activated complex of the gas-phase reaction in which SiH2Cl2 silylates HfCl4 to yield Hf(SiHCl2)Cl3 and HCl, reaction path with spin multiplicity 1 by ωB97X-D3(BJ) → forming H–Cl bond length 1.40 Å, Mayer bond order of the incipient H···Cl bond 0.64
16-formula-unit anatase TiO2 cell containing 1 Mg_Ti and 1 oxygen vacancy (V_O), lowest in energy of the configurations tested, no applied stress, space group Pm by r²SCAN+rVV10 (remark: not checked against measurements) → effective coordination number of Mg 4.9, maximum Mg displacement from the ideal position 0.19 Å, maximum O displacement from the ideal position 0.64 Å
OH adlayer on the Si-terminated Mo5Si3(110) surface, 1.01 nm² of surface per periodic cell by r²SCAN+rVV10//rev-vdW-DF2 (remark: not checked against measurements) → adsorbate formation energy averaged over the layer, 13.9 nm⁻², with chemical potentials set by H2O(g) and H2(g) -0.89 eV
the aqueous half-reaction [Pd(OH)2(H2O)4]²⁺ + 2 e⁻ ⇌ [Pd(OH)2(H2O)2] + 2 H2O by ωB97M-V/SMD//B3LYP-D4 with no outer waters and a literature proton hydration energy (remark: this method missed its lab check; the method's mean absolute error on like measurements is 0.49 V) → standard reduction potential E° versus the standard hydrogen electrode 1.92 V
a single Ru adatom on W(110) with Sb in a quarter of its top layer by transition-state theory on RPBE with r²SCAN+rVV10's prefactor (remark: not checked against measurements; the adatom is metastable, as it's lower once it enters or rearranges the surface; the adatom is partly embedded, or the surface buckles under it; the added element's arrangement is assumed; the prefactor is assumed, and may be tenfold off; only a scale, as the barrier is under 3 kT) → rate constant kex(250 °C) per path for exchange with a surface atom 1.6e+11 s⁻¹, rate constant kex(400 °C) per path for exchange with a surface atom 2.8e+11 s⁻¹
hydrogenated amorphous SiCN with 39 atomic percent hydrogen (simulated as Si36N22C28H54), reaction Si-C + H2O → Si-OH + H-C of one molecule with one Si-C bond, for one 1.85 Å bond taken as typical, with C (coordinated to 1 H and 3 Si, at 106°, 110° and 116° to the bond) displaced from the attacked Si (coordinated to 1 H, 1 N and 2 C) by r²SCAN on r²SCAN+rVV10 geometries (remark: not checked against measurements; the glass is a bond-switching model) → reactant complex energy with respect to the isolated molecule and the empty glass -0.48 eV
bare CoSi2(111) slab whose topmost trilayer is Si–Co–Si, surface Si atom (bonded to 3 Co, and to N of the adsorbate; 0.1 Å above the adsorbate-free surface's top heavy atom) beside intact adsorbed ZrCp(NMe2)3, θ = 0.91 nm⁻² by RPBE ΔSCF on r²SCAN+rVV10 geometries (remark: its lab check passed, but had no case like this) → Fermi-referenced Si 2p3/2 XPS binding energy calibrated to a single measured peak 99.47 eV, silicon 2p3/2 core-electron binding energy shift (ΔCEBE) from the same level in the substrate -0.03 eV
the gas-phase dissociation SnCl3(NH2) → SnCl3 + NH2 by CCSD(T)//ωB97X-D3(BJ) (remark: not checked against measurements) → BDE at 0 K 3.11 eV